First-principles data

1. CO₂-III, uniaxial strain ∥ [100]: -1.2%: GLLB-SC harmonic mean of the directional hole effective masses 3.428 m_e
2. C₁₂H₆S₆ (space group C2/c), in the unit cell of C₁₂H₆Se₆: HSE06+D3(BJ) (remark: doubtful) harmonic mean of the directional hole effective masses 4.206 m_e
3. Mo₃SSe₅ (space group Cm): r2SCAN+D3(BJ) harmonic mean of the directional hole effective masses 0.869 m_e
4. SnZrSe₂S₂ (space group P4̄): rSCAN harmonic mean of the directional hole effective masses 1.520 m_e